## amorphous phase of GeSe, reaction Ge-Se + HF → Ge-F + H-Se of one molecule with one Ge-Se bond, transition state of the reaction at one 2.55 Å bond chosen for a low-energy saddle point, where the Ge under attack has 2 Se neighbours and the leaving Se has 2 Ge, its other bond lying at 107° to this one
r2SCAN+rVV10 results
remark: a learned potential made the glass; the attacked bond doesn't fully break
imaginary-mode wavenumber with the rest of the host held rigid: 378 cm-1
separation between the Ge under attack and the departing Se: 2.70 angstrom
Ge–F distance (attacked atom to the molecule's F): 2.23 angstrom
interatomic distance between the reacting molecule's F and the migrating H: 1.25 angstrom
distance between the leaving Se and the transferred H: 1.66 angstrom

## hydrogenated a-Si containing 10 atomic percent hydrogen (represented by H₁₂Si₁₀₈), reaction Si-H + CH3OH → Si-OCH3 + H2 of one molecule with one Si-H bond, at one 1.5 Å bond picked for a low transition state, with the attacked Si bonded to H at 1.50, Si at 2.32, Si at 2.36 and Si at 2.37 Å, and the leaving H to 1 Si, at the transition state
r2SCAN+rVV10 results
remark: a learned potential made the glass
imaginary-mode wavenumber with the rest of the host held rigid: 1129 cm-1
separation between the Si under attack and the departing H: 1.85 angstrom
Si–O distance (attacked atom to the molecule's O): 1.85 angstrom
interatomic distance between the reacting molecule's O and the migrating H: 1.16 angstrom
interatomic distance from the departing H to the transferring H: 1.08 angstrom

## amorphous phase of HfSiO₄, reaction Hf-O + H2S → Hf-SH + H-O of one molecule with one Hf-O bond, at one 2 Å bond picked for a low transition state, with the attacked Hf bonded to 6 O, and the leaving O to 1 Si and 1 Hf at an angle of 164° to the bond, at the transition state
r2SCAN+rVV10 results
remark: a learned potential made the glass; other bonds change too; the attacked bond doesn't fully break; a higher saddle may lie on the way
imaginary-mode wavenumber with the rest of the host held rigid: 423 cm-1
separation between the Hf under attack and the departing O: 2.15 angstrom
Hf–S distance (attacked atom to the molecule's S): 3.16 angstrom
interatomic distance between the reacting molecule's S and the migrating H: 1.50 angstrom
distance between the leaving O and the transferred H: 1.35 angstrom

## amorphous SiOCN with 11% H (modelled as Si40O40N18C10H14), reaction Si-C + CH3OH → Si-OCH3 + H-C of one molecule with one Si-C bond, at one 1.86 Å bond picked as typical, with the attacked Si bonded to 2 O, 1 N and 1 C, and the leaving C to 2 H and 2 Si at angles of 109°, 110° and 112° to the bond, at the transition state
r2SCAN+rVV10 results
remark: the glass is a bond-switching model
imaginary-mode wavenumber with the rest of the host held rigid: 528 cm-1
separation between the Si under attack and the departing C: 2.13 angstrom
Si–O distance (attacked atom to the molecule's O): 1.92 angstrom
interatomic distance between the reacting molecule's O and the migrating H: 1.45 angstrom
distance between the leaving C and the transferred H: 1.21 angstrom

## amorphous phase of As₂Se₃, reaction As-Se + H2 → As-H + H-Se of one molecule with one As-Se bond, TS structure for a 2.45 Å scissile bond chosen as representative, where the attacked arsenic has 3 Se ligands and the leaving selenium binds 2 As at 85° to the bond
r2SCAN+rVV10 results
remark: a learned potential made the glass
imaginary-mode wavenumber with the rest of the host held rigid: 377 cm-1
separation between the As under attack and the departing Se: 3.43 angstrom
interatomic distance from the attacked As center to the attacking H of the reacting molecule: 1.94 angstrom
distance between the molecule's attacking and transferred hydrogen atoms: 0.89 angstrom
distance between the leaving Se and the transferred H: 1.91 angstrom

## a-SiO₂ (normal density, bond-switching model), reaction Si-O + HCl → Si-Cl + H-O of one molecule with one Si-O bond, transition state of the reaction at one 1.62 Å bond chosen for a low-energy saddle point, where the Si under attack has 4 O neighbours and the leaving O has 2 Si, its other bond lying at 122° to this one
r2SCAN+rVV10 results
remark: the glass is a bond-switching model; the attacked bond doesn't fully break
imaginary-mode wavenumber with the rest of the host held rigid: 360 cm-1
separation between the Si under attack and the departing O: 1.73 angstrom
Si–Cl distance (attacked atom to the molecule's Cl): 2.58 angstrom
interatomic distance between the reacting molecule's Cl and the migrating H: 1.63 angstrom
distance between the leaving O and the transferred H: 1.14 angstrom

## amorphous SrTiO3, reaction Ti-O + H2 → Ti-H + H-O of one molecule with one Ti-O bond, at one 1.98 Å bond picked for a low transition state, with the attacked Ti bonded to 5 O, and the leaving O to 3 Ti and 1 Sr at angles of 96°, 107° and 156° to the bond, at the transition state
r2SCAN+rVV10 results
remark: a learned potential made the glass; other bonds change too; reducing the cations instead may be far more favourable; the attacked bond doesn't fully break
imaginary-mode wavenumber with the rest of the host held rigid: 361 cm-1
separation between the Ti under attack and the departing O: 2.12 angstrom
interatomic distance from the attacked Ti center to the attacking H of the reacting molecule: 2.22 angstrom
distance between the molecule's attacking and transferred hydrogen atoms: 1.05 angstrom
distance between the leaving O and the transferred H: 1.18 angstrom

## amorphous phase of InGaZnO₄, reaction Zn-O + H2 → Zn-H + H-O of one molecule with one Zn-O bond, at one 2.06 Å bond picked as typical, with the attacked Zn bonded to 5 O, and the leaving O to 2 Zn and 2 In at angles of 84°, 115° and 138° to the bond, at the transition state
r2SCAN+rVV10 results
remark: a learned potential made the glass; reducing the cations instead may be far more favourable
imaginary-mode wavenumber with the rest of the host held rigid: 610 cm-1
separation between the Zn under attack and the departing O: 2.58 angstrom
interatomic distance from the attacked Zn center to the attacking H of the reacting molecule: 2.16 angstrom
distance between the molecule's attacking and transferred hydrogen atoms: 0.91 angstrom
distance between the leaving O and the transferred H: 1.28 angstrom

## amorphous SiO2 with one OH group to six Si (modelled as Si36O75H6), reaction Si-O + CH3OH → Si-OCH3 + H-O of one molecule with one Si-O bond, at one 1.63 Å bond picked for a low transition state, with the attacked Si bonded to 4 O, and the leaving O to 2 Si at an angle of 138° to the bond, at the transition state
r2SCAN+rVV10 results
remark: the glass is a bond-switching model
imaginary-mode wavenumber with the rest of the host held rigid: 640 cm-1
separation between the Si under attack and the departing O: 2.05 angstrom
Si–O distance (attacked atom to the molecule's O): 1.74 angstrom
interatomic distance between the reacting molecule's O and the migrating H: 1.13 angstrom
distance between the leaving O and the transferred H: 1.29 angstrom

## amorphous phase of ZnSnO₃, reaction Sn-O + H2O → Sn-OH + H-O of one molecule with one Sn-O bond, at one 2.15 Å bond picked for a low transition state, with the attacked Sn bonded to 6 O, and the leaving O to 2 Sn and 1 Zn at angles of 102° and 103° to the bond, at the transition state
r2SCAN+rVV10 results
remark: a learned potential made the glass; other bonds change too; the attacked bond doesn't fully break
imaginary-mode wavenumber with the rest of the host held rigid: 796 cm-1
separation between the Sn under attack and the departing O: 2.35 angstrom
Sn–O distance (attacked atom to the molecule's O): 2.02 angstrom
interatomic distance between the reacting molecule's O and the migrating H: 1.25 angstrom
distance between the leaving O and the transferred H: 1.19 angstrom

## amorphous phase of HfAl₂O₅, reaction Hf-O + NH3 → Hf-NH2 + H-O of one molecule with one Hf-O bond, at the transition state for a single 1.96 Å bond picked because its product lies low, with 6 O on the attacked Hf and 2 Hf on the leaving O at 139° to the bond
r2SCAN+rVV10 results
remark: a learned potential made the glass; other bonds change too; leaves out any barrier to the bond's final parting
imaginary-mode wavenumber with the rest of the host held rigid: 290 cm-1
separation between the Hf under attack and the departing O: 2.12 angstrom
Hf–N distance (attacked atom to the molecule's N): 2.59 angstrom
interatomic distance between the reacting molecule's N and the migrating H: 1.13 angstrom
distance between the leaving O and the transferred H: 1.29 angstrom

## amorphous SiO_x network with stoichiometry x = 1.75 (represented by Si₄₀O₇₀), reaction Si-Si + HBr → Si-Br + H-Si of one molecule with one Si-Si bond, saddle point, typical Si–Si bond of 2.32 Å (attacked Si: 3 O, 1 Si, leaving Si: 2 O, 2 Si at 106°, 106°, 117° to the bond)
r2SCAN+rVV10 results
remark: the glass is a bond-switching model; other bonds change too
imaginary-mode wavenumber with the rest of the host held rigid: 573 cm-1
Si···Si separation between the attacked centre and the departing atom: 2.59 angstrom
Si–Br distance (attacked atom to the molecule's Br): 2.76 angstrom
interatomic distance between the reacting molecule's Br and the migrating H: 1.86 angstrom
distance between the leaving Si and the transferred H: 1.75 angstrom